DFT results

Pb₅Ge₆C (space group Pm) by MS-B86bl → DOS within ~0.4 eV of EF 0.408 states/eV per atom
Pd₂Te₃ (space group R-3) by PET-OMAD-S (machine-learned potential) → formation energy -0.33 eV atom⁻¹
Co₈Ag (space group I4/mmm) by PBEsol → minimum optical phonon frequency ω_min at the Γ point (imaginary modes negative) -128.0 cm-1
SrAg2S2 (space group I4/mmm) by PBEsol (remark: doubtful) → average high-frequency dielectric constant 9.032, directionally averaged long-wavelength refractive index 3.005
Ga₂AlF₆ (space group C2/m) by PBEsol → density 4.120 g/cm3, mean distance to the closest neighbouring atom 1.840 angstrom, a-axis length 7.424 angstrom, b-axis length 7.010 angstrom, c 4.694 angstrom, β (conventional cell) 112.3 °
HfNAt (space group Pmmn) by PET-MAD-S 1.6+D3(BJ) (machine-learned potential) → formation energy -1.64 eV atom⁻¹
titania (space group P4₂/mnm), lattice fixed to that of SnO₂ by HSEsol → calculated minimum direct energy gap 2.883 eV [measured: unstrained TiO2 (rutile, P42/mnm): smallest direct gap = 3.2 eV]
H₃GaNF₃ (space group Aem2), +0.75% (010) biaxial strain by WC → elastic strain energy 0.264 meV atom⁻¹, mean in-plane stress σ∥ (positive = tensile) 0.590 GPa
K₅CuAs₂ (space group R-3m) by HSE06 → calculated minimum direct energy gap 1.442 eV
RuCoSi4 (space group R-3m), at 5 GPa by r²SCAN → DOS within ~0.4 eV of EF 0.358 states/eV per atom
SrCuZnAs₂ (space group I-4m2) by r²SCAN → density 5.935 g/cm3, mean distance to the closest neighbouring atom 2.663 angstrom, a-axis length 4.015 angstrom, c 12.71 angstrom, Cu-site bond length averaged over the 4 nearest neighbours 2.504 angstrom
Fr₃CuAg₂Bi₂ (space group C2/m) by PBEsol (remark: without LO-TO splitting) → highest phonon wavenumber at q = 0 (without LO–TO splitting) 210 cm-1
Mo₆AlSi (space group P4/mmm) by PET-OMat-S (machine-learned potential) (remark: doubtful: the cell is unstable against strain in DFT) → Voigt–Reuss–Hill shear modulus 31.27 GPa, E_Hill 89.46 GPa, stiffness matrix element C11 230.8 GPa, stiffness matrix element C12 208.9 GPa, stiffness matrix element C13 200.6 GPa, stiffness matrix element C33 249.8 GPa
ordered Ta₀.₅Nb₀.₅C (space group P-3m1) by rSCAN (remark: doubtful) → DOS within ~0.2 eV of EF 0.466 states/eV per atom
Ge₆SSe₃Te₂ (space group P3m1), biaxially strained by +3% in the (0001) plane, cell otherwise fixed by HSE06 (remark: doubtful: the result may have an error that comes from the set-up or the analysis) → maximum distance from Ge to its first-shell neighbors 3.202 angstrom
VCuGa₂ (space group P4/mmm) by optB88-vdW → minimum optical phonon frequency ω_min at the Γ point (imaginary modes negative) 143.4 cm-1